First-principles data

Ce1 In1 Li2 (P4/mmm, No. 123) | HSE06 | calculated electronic band gap 0.00 eV
MgNb2Pt4Zn (R-3m) | PBEsol+DMFT | calculated electronic band gap 0.00 eV
Ag3 F7 Hg2 (I4/mmm, No. 139), at 16 GPa | r²SCAN | calculated electronic band gap 0.28 eV
Cl4 Cu2 Mg1 (Aem2, No. 39) | GFN1-xTB (tight binding) | calculated electronic band gap 1.31 eV
Cu2 Fe1 Pd1 (I-4m2, No. 119), parallel magnetic moments | HISS | calculated electronic band gap 0.00 eV
Al6NPAs4 (Pm) | GGA-PBEsol | calculated electronic band gap 0.00 eV
Pt1 Ru4 (Immm, No. 71), lattice parameters set to Ru4Ni values | r²SCAN | calculated electronic band gap 0.00 eV
ordered HfS0.4Se0.8Te0.8 (P3m1, No. 156) | HSE06+D3(BJ) | calculated electronic band gap 0.00 eV